Relaxed structures from a DFT study of these cases:
- C on O's site with added H near the interface of amorphous Al2O3 on amorphous InGaZnO4
- C on O's site near the interface of amorphous Al2O3 on amorphous InGaZnO4

They can include metastable forms and reference structures, such as a clean host or a free molecule. Learned potentials proposed many of the starting structures, and made any amorphous part.

A periodic cell (Al52CGa20HIn20O157Zn20, charge +7), relaxed in r2SCAN:
271
Lattice="11 0 0 0 11 0 0 0 25.6374" pbc="T T T"
Ga 9.447 2.852 0.088
In 2.109 3.41 0.183
Al 0.942 0.699 0.328
O 1.013 9.953 0.327
O 1.51 7.35 0.587
Zn 3.876 0.871 0.828
O 9.129 4.625 0.905
O 7.027 8.566 0.876
Ga 7.285 4.599 0.956
In 10.895 6.022 0.978
O 4.203 6.262 1.23
O 6.345 2.978 1.264
In 9.045 8.743 1.303
O 3.217 2.491 1.706
O 3.953 8.437 1.841
Zn 1.917 8.809 1.825
O 9.574 2.105 1.867
O 1.028 4.553 2.019
C 4.347 7.207 2.043
Zn 5.776 9.497 1.981
O 1.042 0.916 2.118
O 4.955 0.181 2.365
Zn 0.274 2.797 2.379
Ga 5.892 1.794 2.532
O 6.93 5.416 2.62
H 6.374 6.224 2.58
O 9.873 7.154 2.607
O 9.127 10.215 2.672
Ga 10.694 0.122 3.087
O 4.97 6.971 3.17
O 0.76 9.468 3.327
Ga 2.902 1.981 3.459
Zn 8.858 2.643 3.547
Zn 8.718 5.846 3.51
O 1.652 6.835 3.493
O 7.3 1.601 3.651
Ga 1.658 4.946 3.751
O 4.747 2.544 3.85
Zn 5.302 4.58 3.926
Ga 0.119 7.773 3.902
O 1.476 3.005 4.058
O 6.269 9.374 4.068
O 9.475 4.257 4.363
O 3.462 4.974 4.433
In 7.918 10.787 4.361
Zn 3.391 6.955 4.508
O 2.85 0.518 4.606
O 10.133 1.131 4.569
In 4.603 10.476 4.918
Zn 1.684 9.915 4.993
O 3.297 8.759 5.14
O 8.082 6.7 5.196
O 6.476 3.987 5.388
In 6.396 7.799 5.428
Ga 5.669 2.346 5.548
Zn 0.042 3.121 5.513
O 1.04 5.02 5.624
O 10.87 7.965 5.659
O 6.263 0.592 5.759
O 8.896 10.015 5.946
In 8.461 4.69 6.176
O 4.887 6.657 6.206
In 2.82 4.072 6.335
O 4.076 2.308 6.522
O 1.016 10.622 6.681
In 10.04 0.604 6.814
Zn 0.469 6.427 6.79
In 9.051 8.102 6.82
Zn 2.542 1.01 6.941
O 9.56 2.776 6.913
O 1.355 2.645 7.019
In 3.764 8.113 7.194
O 4.339 10.209 7.166
O 6.952 8.57 7.424
O 9.636 6.094 7.453
Zn 5.646 5.369 7.601
O 1.779 7.609 7.697
In 6.544 10.75 7.701
O 7.371 4.513 7.931
Ga 0.887 9.256 7.939
O 3.973 4.465 7.976
O 8.455 0.456 8.26
O 6.035 1.847 8.485
Ga 4.378 2.687 8.524
O 10.174 8.887 8.492
In 8.021 2.598 8.59
In 0.26 3.141 8.783
O 3.294 1.1 8.906
O 10.955 1.027 8.994
Zn 8.608 5.526 9.139
O 4.186 8.38 9.196
Ga 3.926 10.268 9.153
O 1.976 9.771 9.35
O 5.816 6.168 9.366
O 9.478 3.821 9.651
O 5.802 10.375 9.691
Zn 2.194 7.724 9.831
In 6.291 8.166 9.766
Zn 1.589 0.583 9.964
O 1.698 3.924 9.994
Ga 9.965 7.936 10.139
O 8.264 7.144 10.159
In 9.417 0.231 10.26
O 4.523 3.407 10.339
O 0.444 6.94 10.408
Zn 6.048 1.274 10.53
Ga 4.665 5.288 10.487
O 7.918 1.728 10.563
O 3.158 6.404 10.832
Ga 2.882 3.029 11.197
O 9.666 9.411 11.196
O 2.131 1.417 11.554
In 1.179 5.329 11.632
In 9.121 2.987 11.755
O 3.349 9.412 11.779
Ga 4.191 7.551 12.022
O 5.853 8.536 11.971
O 10.147 1.034 12.063
O 5.398 5.97 12.105
Zn 7.474 6.41 12.061
O 5.164 1.246 12.197
O 0.004 3.592 12.306
O 8.138 4.687 12.407
Zn 4.88 10.382 12.498
O 2.808 4.211 12.565
Ga 0.803 1.353 12.836
Ga 9.74 9.074 13.016
O 8.254 7.889 13.199
Ga 2.193 9.204 13.24
O 0.458 8.364 13.313
Zn 4.309 4.883 13.496
O 3.136 7.45 13.48
Ga 5.966 2.034 13.629
O 7.854 2.215 13.64
O 0.411 5.662 13.571
Ga 6.649 8.554 13.798
O 1.404 10.847 13.75
O 5.872 3.833 13.941
Al 7.672 4.172 14.042
Al 10.935 4.035 14.092
O 6.189 10.305 14.079
O 0.419 2.256 14.397
Al 0.546 7.066 14.539
O 9.437 10.169 14.454
In 9.313 1.266 14.897
O 9.294 3.882 14.873
O 7.347 5.715 14.984
O 2.957 9.35 15.064
O 5.635 7.737 15.211
O 5.303 1.565 15.341
O 4.032 5.786 15.303
Al 3.508 7.617 15.281
O 10.113 7.395 15.493
Al 1.751 10.559 15.499
Al 6.154 0.061 15.686
O 2.949 3.453 15.722
O 1.854 6.846 15.657
Al 5.724 5.849 15.82
O 0.575 4.301 15.886
Al 8.574 6.625 15.944
Al 9.713 9.134 15.896
Al 2.327 5.117 15.989
Al 1.266 2.57 16.079
O 8.087 8.395 16.236
O 7.804 0.444 16.253
O 2.106 1.05 16.273
Al 4.51 2.867 16.345
O 0.304 9.833 16.338
O 10.396 2.016 16.671
Al 9.709 3.748 16.698
O 5.65 4.232 16.739
O 5.463 9.897 16.808
Al 6.439 8.354 16.882
O 8.863 5.327 17.14
O 3.831 7.793 17.205
O 8.011 2.992 17.267
O 6.564 6.53 17.36
Al 7.191 4.508 17.588
Al 7.87 1.339 17.784
O 2.268 5.341 17.755
Al 4.069 9.433 17.768
O 2.606 10.264 17.794
O 4.163 2.024 17.86
O 1.458 2.703 18.017
Al 2.508 1.141 18.104
Al 0.834 9.724 18.056
Al 2.592 6.99 18.209
O 1.186 8.01 18.444
O 10.292 3.758 18.525
O 6.413 0.775 18.623
Al 10.773 1.942 18.612
O 6.756 8.673 18.658
O 10.097 9.287 18.675
O 0.754 0.371 18.805
Al 1.169 4.364 18.762
O 9.18 0.988 18.913
Al 7.192 6.954 19.082
O 7.385 4.873 19.326
O 8.941 6.913 19.253
Al 10.606 7.632 19.304
Al 4.944 1.709 19.424
Al 9.364 5.132 19.354
O 0.191 5.791 19.541
O 4.573 9.496 19.576
Al 6.342 10.227 19.555
O 3.468 6.829 19.752
Al 9.355 10.444 19.775
O 3.227 1.033 19.911
O 2.249 4.207 20.221
O 5.975 6.626 20.343
O 0.451 2.129 20.434
O 5.722 3.021 20.47
Al 0.95 0.413 20.644
Al 4.726 7.898 20.583
O 7.821 10.052 20.594
O 5.487 0.489 20.843
Al 6.083 4.846 20.754
O 1.976 9.944 20.84
Al 3.699 10.573 20.913
Al 2.961 5.644 20.956
O 10.942 7.824 21.02
O 9.475 4.867 21.114
O 10.37 10.653 21.16
Al 1.493 3.118 21.391
Al 0.036 5.993 21.458
Al 6.319 1.855 21.747
Al 1.575 8.337 21.703
O 4.408 4.977 21.81
O 3.474 8.348 21.818
O 1.784 6.5 21.936
O 5.772 8.782 21.908
O 8.061 2.243 22.095
Al 7.269 9.598 22.192
Al 8.62 3.93 22.292
O 0.655 4.302 22.3
O 7.068 4.872 22.312
O 2.826 2.623 22.527
O 1.122 0.71 22.566
Al 10.837 10.533 22.837
O 3.896 10.961 22.846
O 6.909 0.208 23.02
Al 4.135 3.687 22.994
O 5.519 2.575 23.243
O 10.272 6.321 23.19
O 0.664 9.018 23.249
Al 2.602 1.059 23.321
Al 4.423 8.428 23.298
Al 8.393 1.164 23.515
O 8.058 8.718 23.498
Al 10.892 4.753 23.737
Al 6.574 5.666 23.796
Al 5.353 0.035 23.899
O 9.708 0.171 23.949
O 9.455 3.781 23.887
O 5.356 6.955 24.006
Al 9.203 7.424 23.962
O 2.932 8.207 24.344
O 5.433 9.399 24.479
O 3.585 4.32 24.586
O 7.772 6.624 24.697
Al 6.692 8.153 24.767
Al 1.202 8.574 24.867
O 7.922 2.009 24.981
O 6.397 4.417 24.993
O 0.993 5.052 25.049
In 3.088 6.292 25.006
O 2.472 1.125 25.092
Al 6.225 2.601 25.059
O 5.336 1.074 25.282
O 10.118 7.882 25.426
O 0.258 2.299 25.518

A periodic cell (Al52CGa20HIn20O157Zn20, charge +7), relaxed in r2SCAN:
271
Lattice="11 0 0 0 11 0 0 0 25.6374" pbc="T T T"
Ga 9.44 2.903 0.044
In 2.079 3.495 0.237
Al 0.836 0.696 0.348
O 0.446 9.972 0.305
O 1.481 7.416 0.659
Zn 3.826 0.807 0.804
O 9.118 4.668 0.799
O 7.121 8.508 0.896
Ga 7.252 4.599 1.025
In 10.826 6.014 0.975
In 9.61 9.08 1.15
O 6.338 2.942 1.245
O 4.201 6.125 1.34
H 7.25 7.641 1.323
O 3.193 2.458 1.654
O 9.563 2.195 1.824
O 4.085 8.319 1.852
O 1.041 4.589 2.018
O 1.024 0.915 2.124
C 4.427 7.071 2.138
Zn 5.76 9.46 2.071
Zn 2.077 8.404 2.174
O 4.957 0.164 2.31
Zn 0.262 2.811 2.401
Ga 5.877 1.776 2.51
O 6.981 5.398 2.615
O 9.9 7.229 2.578
O 9.191 10.291 2.68
Ga 10.78 0.128 3.208
O 4.973 6.873 3.286
Ga 2.92 1.977 3.432
Zn 8.637 5.902 3.443
O 0.79 9.436 3.358
Zn 8.777 2.766 3.456
O 1.685 6.882 3.536
O 7.311 1.609 3.617
Ga 1.707 4.947 3.743
O 4.743 2.533 3.814
Zn 5.457 4.734 3.772
Ga 0.065 7.757 3.946
O 1.496 3.01 4.029
O 6.276 9.397 4.065
O 9.499 4.295 4.339
O 3.503 4.932 4.415
In 7.93 10.819 4.364
O 2.848 0.5 4.571
O 10.198 1.184 4.619
Zn 3.428 6.888 4.644
Zn 1.714 9.881 5.033
In 4.608 10.506 4.966
O 3.334 8.749 5.148
O 8.126 6.742 5.199
O 6.471 4.029 5.363
In 6.401 7.781 5.382
Ga 5.659 2.395 5.493
Zn 0.029 3.115 5.468
O 1.068 5.04 5.599
O 10.9 7.977 5.701
O 6.275 0.63 5.751
O 8.953 10.027 5.907
In 8.471 4.709 6.144
O 4.894 6.671 6.225
In 2.84 4.046 6.297
O 4.088 2.285 6.51
O 1.038 10.621 6.696
In 10.059 0.622 6.822
Zn 0.487 6.416 6.807
In 9.048 8.118 6.82
O 9.575 2.804 6.932
Zn 2.536 1.017 6.958
O 1.353 2.65 6.991
In 3.795 8.13 7.229
O 4.343 10.227 7.184
O 6.947 8.599 7.385
O 9.651 6.102 7.453
Zn 5.653 5.351 7.583
O 1.802 7.612 7.709
In 6.536 10.775 7.701
O 7.385 4.526 7.91
Ga 0.894 9.252 7.947
O 3.974 4.456 7.952
O 8.456 0.462 8.246
O 6.039 1.856 8.502
Ga 4.383 2.691 8.516
O 10.175 8.897 8.496
In 8.026 2.612 8.579
In 0.249 3.164 8.748
O 3.294 1.11 8.915
O 10.952 1.043 8.983
Zn 8.617 5.536 9.122
O 4.191 8.4 9.227
Ga 3.926 10.284 9.19
O 5.804 6.184 9.342
O 1.972 9.78 9.363
O 9.478 3.836 9.657
O 5.811 10.384 9.697
Zn 2.188 7.731 9.842
In 6.298 8.175 9.77
Zn 1.577 0.599 9.961
O 1.68 3.932 9.985
Ga 9.961 7.943 10.141
O 8.26 7.149 10.153
In 9.417 0.236 10.25
O 4.516 3.42 10.33
O 0.438 6.947 10.414
Zn 6.056 1.289 10.531
Ga 4.664 5.299 10.471
O 7.927 1.737 10.554
O 3.156 6.409 10.831
Ga 2.873 3.042 11.182
O 9.656 9.417 11.197
O 2.132 1.427 11.55
In 1.17 5.33 11.632
In 9.126 2.995 11.747
O 3.354 9.419 11.779
Ga 4.194 7.554 12.018
O 5.855 8.538 11.975
O 10.148 1.036 12.054
O 5.401 5.972 12.093
Zn 7.476 6.409 12.058
O 5.172 1.248 12.196
O 0.01 3.584 12.315
O 8.146 4.691 12.414
Zn 4.886 10.385 12.502
O 2.802 4.217 12.559
Ga 0.801 1.365 12.829
Ga 9.738 9.077 13.017
O 8.255 7.887 13.2
Ga 2.192 9.204 13.235
O 0.455 8.365 13.318
Zn 4.308 4.885 13.484
O 3.136 7.452 13.476
Ga 5.968 2.039 13.629
O 7.856 2.218 13.642
O 0.397 5.664 13.57
O 1.404 10.85 13.736
Ga 6.651 8.552 13.8
O 5.872 3.838 13.94
Al 7.675 4.172 14.045
Al 10.931 4.034 14.098
O 6.187 10.302 14.085
O 0.41 2.25 14.401
Al 0.54 7.065 14.542
O 9.433 10.166 14.46
In 9.312 1.261 14.895
O 9.292 3.885 14.884
O 7.35 5.71 14.998
O 2.951 9.348 15.062
O 5.632 7.734 15.211
O 5.3 1.565 15.336
O 4.028 5.784 15.298
Al 3.502 7.615 15.28
O 10.112 7.391 15.506
Al 1.745 10.56 15.482
Al 6.147 0.059 15.689
O 2.943 3.448 15.717
O 1.851 6.841 15.655
Al 5.719 5.847 15.817
O 0.574 4.298 15.887
Al 9.711 9.131 15.904
Al 2.325 5.113 15.991
Al 8.574 6.622 15.959
Al 1.262 2.565 16.079
O 8.083 8.392 16.238
O 7.797 0.447 16.254
O 2.101 1.043 16.27
Al 4.504 2.866 16.336
O 0.309 9.828 16.329
O 10.389 2.009 16.673
Al 9.706 3.741 16.704
O 5.641 4.23 16.736
O 5.456 9.894 16.815
Al 6.434 8.35 16.88
O 8.866 5.325 17.163
O 3.827 7.785 17.212
O 8.004 2.997 17.278
O 6.558 6.527 17.361
Al 7.175 4.511 17.591
Al 7.867 1.341 17.783
O 4.158 2.021 17.849
O 2.272 5.331 17.76
Al 4.068 9.421 17.782
O 2.613 10.263 17.807
O 1.456 2.693 18.015
Al 0.839 9.718 18.044
Al 2.506 1.136 18.098
Al 2.592 6.98 18.222
O 1.188 8.009 18.443
O 10.296 3.748 18.523
O 6.405 0.779 18.62
Al 10.772 1.932 18.616
O 10.089 9.28 18.648
O 6.747 8.672 18.653
O 0.75 0.356 18.802
Al 1.174 4.351 18.769
O 9.176 0.981 18.911
Al 7.179 6.953 19.091
O 7.358 4.893 19.325
Al 9.357 5.135 19.319
O 8.933 6.919 19.254
Al 10.603 7.632 19.296
Al 4.939 1.724 19.412
O 0.189 5.791 19.522
Al 6.335 10.228 19.539
O 4.571 9.489 19.603
O 3.458 6.822 19.771
Al 9.351 10.43 19.76
O 3.219 1.05 19.907
O 2.248 4.186 20.237
O 0.451 2.108 20.432
O 5.969 6.646 20.373
O 5.704 3.04 20.452
Al 0.948 0.39 20.64
Al 4.703 7.894 20.631
O 7.809 10.051 20.581
O 5.474 0.509 20.84
Al 6.066 4.857 20.761
O 2.002 9.931 20.851
Al 3.707 10.608 20.904
Al 2.943 5.635 20.976
O 10.934 7.825 21.012
O 9.471 4.845 21.072
O 10.371 10.618 21.142
Al 1.495 3.081 21.41
Al 0.019 5.974 21.43
Al 6.297 1.886 21.736
Al 1.564 8.321 21.715
O 4.39 4.97 21.836
O 1.747 6.482 21.936
O 3.451 8.275 21.878
O 5.743 8.813 21.961
O 8.04 2.261 22.062
Al 7.257 9.628 22.182
Al 8.615 3.943 22.269
O 0.656 4.28 22.293
O 7.06 4.886 22.312
O 1.105 0.693 22.549
O 2.804 2.578 22.599
Al 10.819 10.519 22.829
O 3.896 10.911 22.851
O 6.896 0.226 23.011
Al 4.099 3.683 23.026
O 10.221 6.279 23.124
O 5.514 2.607 23.23
Al 4.377 8.495 23.346
O 0.672 9.018 23.265
Al 2.571 0.982 23.359
Al 8.377 1.199 23.486
O 8.064 8.733 23.474
Al 10.899 4.754 23.723
O 9.473 3.752 23.846
Al 6.518 5.648 23.801
Al 5.356 0.051 23.899
O 9.663 0.169 23.904
Al 9.173 7.385 23.897
O 5.305 6.973 24.039
O 2.912 8.296 24.45
O 5.467 9.425 24.535
O 3.553 4.36 24.605
O 7.729 6.637 24.642
Al 6.701 8.151 24.678
Al 1.138 8.611 24.928
O 7.911 2.022 24.959
O 6.38 4.428 25.019
O 0.976 5.124 25.044
O 2.391 0.805 25.113
Al 6.214 2.617 25.06
In 3.129 6.353 25.067
O 5.267 1.119 25.244
O 10.127 7.766 25.34
O 0.291 2.336 25.501

A periodic cell (Al52CGa20HIn20O157Zn20, charge +7), relaxed in r2SCAN:
271
Lattice="11 0 0 0 11 0 0 0 25.6374" pbc="T T T"
Ga 9.42 2.815 0.165
In 2.167 3.477 0.262
Al 0.928 0.766 0.404
O 1.251 7.427 0.382
O 0.685 10.044 0.433
Zn 3.878 0.788 0.864
O 9.104 4.586 0.902
O 3.772 6.322 0.897
O 6.915 8.557 0.873
Ga 7.204 4.604 1.078
In 10.843 5.949 1.053
O 6.36 2.894 1.285
O 3.707 8.557 1.347
In 8.866 8.706 1.413
C 4.054 7.278 1.632
O 3.252 2.45 1.701
Zn 1.756 8.806 1.769
O 9.612 2.055 1.934
O 1.077 4.533 2.007
Zn 5.616 9.281 2.117
O 1.085 0.951 2.196
O 4.937 0.108 2.425
Zn 0.285 2.812 2.47
Ga 5.874 1.738 2.558
O 9.816 7.129 2.598
O 6.885 5.343 2.697
O 4.742 7.185 2.724
O 9.076 10.218 2.713
Ga 10.648 0.151 3.067
O 1.615 6.877 3.341
O 0.698 9.476 3.319
Ga 2.914 1.965 3.469
Zn 8.556 5.821 3.503
Zn 8.843 2.663 3.596
O 7.292 1.614 3.688
Ga 1.753 4.996 3.713
Zn 5.441 4.651 3.811
O 4.748 2.539 3.852
Ga 0.083 7.763 3.886
O 1.546 3.063 4.079
O 6.247 9.325 4.131
O 3.569 5.066 4.331
Zn 3.465 7.043 4.268
O 9.533 4.275 4.372
In 7.886 10.784 4.39
O 10.131 1.141 4.582
O 2.828 0.534 4.667
In 4.59 10.482 4.947
Zn 1.653 9.901 4.978
O 3.278 8.747 5.098
O 8.149 6.724 5.247
O 6.503 4.008 5.42
Ga 5.703 2.368 5.518
Zn 0.084 3.23 5.521
In 6.46 7.803 5.532
O 1.151 5.112 5.574
O 10.912 7.985 5.646
O 6.264 0.597 5.774
O 8.881 10.015 5.97
In 8.493 4.702 6.182
O 4.931 6.645 6.203
In 2.92 4.137 6.265
O 4.108 2.342 6.503
O 1.018 10.641 6.676
In 10.051 0.632 6.784
Zn 0.515 6.447 6.785
In 9.114 8.108 6.844
Zn 2.514 1.085 6.87
O 9.607 2.808 6.929
O 1.398 2.746 6.996
In 3.75 8.066 7.148
O 4.399 10.145 7.135
O 9.705 6.094 7.47
O 7.02 8.567 7.507
Zn 5.689 5.358 7.603
O 1.781 7.637 7.712
In 6.587 10.759 7.707
O 3.998 4.486 7.969
O 7.421 4.534 7.95
Ga 0.914 9.299 7.959
O 8.491 0.484 8.258
O 6.057 1.859 8.492
Ga 4.391 2.695 8.495
O 10.206 8.913 8.515
In 8.046 2.614 8.6
O 3.307 1.102 8.835
In 0.287 3.169 8.764
O 10.993 1.052 8.989
Ga 3.947 10.263 9.082
Zn 8.662 5.536 9.15
O 4.196 8.367 9.158
O 5.846 6.16 9.378
O 2.014 9.794 9.358
O 9.51 3.826 9.669
In 6.302 8.165 9.738
O 5.798 10.381 9.681
Zn 2.235 7.742 9.839
Zn 1.637 0.62 9.942
O 1.713 3.932 10.007
O 8.297 7.144 10.174
Ga 9.995 7.944 10.152
In 9.461 0.246 10.255
O 4.535 3.404 10.327
O 0.481 6.964 10.432
Zn 6.063 1.288 10.515
Ga 4.685 5.285 10.486
O 7.944 1.728 10.57
O 3.182 6.402 10.84
Ga 2.901 3.038 11.199
O 9.685 9.422 11.204
O 2.166 1.418 11.557
In 1.204 5.337 11.638
In 9.146 2.994 11.755
O 3.368 9.387 11.799
Zn 7.496 6.408 12.043
Ga 4.21 7.54 12.035
O 5.873 8.527 11.968
O 10.175 1.039 12.072
O 5.417 5.96 12.116
O 5.2 1.24 12.197
O 0.023 3.602 12.317
O 8.155 4.687 12.422
Zn 4.909 10.375 12.467
O 2.828 4.208 12.577
Ga 0.834 1.348 12.838
Ga 9.756 9.068 13.015
O 8.273 7.878 13.212
O 0.477 8.366 13.336
Ga 2.216 9.195 13.255
Zn 4.332 4.878 13.5
O 3.156 7.434 13.501
Ga 5.991 2.03 13.631
O 0.452 5.66 13.588
O 7.879 2.22 13.654
Ga 6.661 8.542 13.794
O 1.433 10.844 13.762
O 5.89 3.827 13.966
Al 10.956 4.036 14.098
Al 7.694 4.168 14.054
O 6.204 10.29 14.083
O 0.433 2.251 14.402
O 9.447 10.166 14.451
Al 0.574 7.063 14.555
In 9.341 1.263 14.893
O 9.318 3.896 14.89
O 7.369 5.7 15.017
O 2.967 9.332 15.094
O 5.655 7.722 15.228
O 5.323 1.554 15.342
O 4.048 5.773 15.324
Al 3.526 7.599 15.296
O 10.132 7.387 15.496
Al 1.761 10.549 15.511
Al 6.175 0.049 15.684
O 2.963 3.442 15.73
O 1.871 6.838 15.691
Al 5.741 5.836 15.834
O 0.594 4.297 15.899
Al 9.722 9.124 15.881
Al 2.343 5.104 16.007
Al 8.6 6.617 15.958
Al 1.279 2.567 16.082
O 7.824 0.447 16.252
O 2.111 1.045 16.277
Al 4.532 2.861 16.337
O 8.11 8.385 16.263
O 0.3 9.831 16.346
O 10.417 2.021 16.682
Al 9.735 3.757 16.71
O 5.665 4.223 16.762
O 5.484 9.886 16.816
Al 6.457 8.34 16.895
O 8.898 5.341 17.18
O 3.851 7.769 17.239
O 8.035 3.004 17.282
O 6.589 6.516 17.381
Al 7.209 4.518 17.604
Al 7.887 1.345 17.779
O 4.177 2.009 17.847
O 2.281 5.317 17.78
Al 4.07 9.428 17.75
O 2.603 10.25 17.785
O 1.479 2.697 18.035
Al 2.519 1.133 18.096
Al 0.834 9.709 18.056
Al 2.587 6.972 18.218
O 1.187 7.994 18.441
O 10.318 3.761 18.546
O 6.431 0.774 18.62
Al 10.792 1.939 18.613
O 6.765 8.658 18.678
O 10.124 9.264 18.725
O 0.771 0.358 18.807
Al 1.193 4.347 18.802
O 9.201 0.991 18.905
Al 7.212 6.942 19.108
O 7.407 4.879 19.349
O 8.969 6.917 19.336
Al 4.961 1.715 19.405
Al 9.38 5.127 19.374
Al 10.651 7.619 19.357
Al 6.348 10.219 19.55
O 0.222 5.772 19.606
O 4.557 9.5 19.558
O 3.379 6.826 19.812
Al 9.371 10.455 19.768
O 3.221 1.046 19.9
O 2.237 4.224 20.297
O 5.934 6.608 20.319
O 0.462 2.123 20.436
O 5.727 3.017 20.465
Al 4.703 7.899 20.537
Al 0.993 0.41 20.633
O 7.839 10.084 20.584
O 5.481 0.493 20.82
Al 6.074 4.84 20.768
O 2.031 9.949 20.905
Al 3.739 10.625 20.911
Al 2.974 5.64 21.048
O 9.478 4.859 21.143
O 0.106 7.747 21.076
O 10.42 10.618 21.129
Al 1.489 3.088 21.436
Al 0.03 5.936 21.523
Al 6.318 1.841 21.743
O 4.425 4.945 21.829
Al 1.641 8.367 21.799
O 5.768 8.841 21.797
O 3.495 8.263 21.851
O 8.057 2.225 22.06
Al 7.268 9.619 22.171
Al 8.583 3.907 22.278
O 0.638 4.283 22.343
O 7.057 4.86 22.327
O 1.893 6.446 22.28
O 2.836 2.576 22.533
O 1.114 0.739 22.564
Al 10.839 10.564 22.808
O 3.908 10.966 22.831
O 6.902 0.224 22.992
Al 4.142 3.641 23.002
O 10.257 6.296 23.241
Al 4.576 8.422 23.212
O 5.535 2.55 23.251
O 0.673 9.055 23.305
Al 2.594 1.022 23.358
O 7.994 8.635 23.415
Al 8.386 1.179 23.506
Al 10.803 4.672 23.769
Al 6.558 5.614 23.842
Al 5.358 0.059 23.892
O 9.663 0.128 23.889
O 9.384 3.714 23.872
O 5.446 6.977 23.898
Al 9.091 7.359 23.93
O 3.12 8.3 24.361
O 5.497 9.414 24.411
O 3.484 4.35 24.499
In 2.612 6.273 24.484
O 7.754 6.571 24.754
Al 6.682 8.119 24.769
O 7.928 1.956 25.01
Al 0.515 8.688 25.003
O 2.454 1.003 25.128
Al 6.239 2.571 25.111
O 6.37 4.382 25.053
O 0.902 5.016 25.065
O 5.301 1.068 25.287
H 3.411 8.504 25.276
O 9.868 8.062 25.365
O 0.267 2.348 25.553
